DFT results

Q: What does r2SCAN+rVV10 give for Ga4SnSb2Se [I-42m, no. 121]?
A: The electrons per atom (filled shells, Ga 4s) is 1.2, the band centre from the valence band top (filled shells, Ga 4s) is -6.72 eV, the electrons per atom (filled shells, Ga 4p) is 1.9, the electrons per atom (filled shells, Sn 5s) is 1.2, the band centre from the valence band top (filled shells, Sn 5s) is -7.48 eV and the electrons per atom (filled shells, Sn 5p) is 2.7.

Task: estimate the hybrid DFT (HSE06) result for Suzuki-type Na6MnBr8.
Answer: calculated band gap 4.82 eV